We ran DFT-r2SCAN on a (11-20) slab of ScCrAs2 (scandium chromium arsenide) (R-3m) (3.8 Å film) and found that its net magnetic moment is 0.75 μB per atom.

We ran DFT-PBEsol on a (110) slab of CrZn4 intermetallic (I4/m) (4.2 Å film) and found that its net magnetic moment is 0.55 μB per atom.

We ran DFT-r2SCAN on a (010) slab of La2NiPtO6 (lanthanum nickel platinum oxide) (P21/c) (11.3 Å film) and found that its net magnetic moment is 0.10 μB per atom.

We ran PBEsol+U on americium(II) iodide (AmI2) (P21/c) and found that its net magnetic moment is 2.33 μB per atom.

We ran DFT-HSE06 on the (101) surface of MnRh5In4 (P4/mmm) (12.4 Å film) and found that its net magnetic moment is 0.49 μB per atom.

We ran DFT-r2SCAN on the (100) surface of rutile CrO2 (P42/mnm) (6.6 Å film) and found that its net magnetic moment is 0.67 μB per atom.

When a (101) slab of TiPd3Zn2 intermetallic (P4/mmm) (11.0 Å film) is calculated with DFT-PBEsol, the net magnetic moment is 0.09 μB per atom.

When a (001)-oriented slab of Ni8Ga2Sb (nickel gallium antimonide) (about 11 Å thick (on the ordered crystal's own axes), with Ru for the outermost Ni) is calculated with DFT-r2SCAN, the net magnetic moment is 0.24 μB per atom.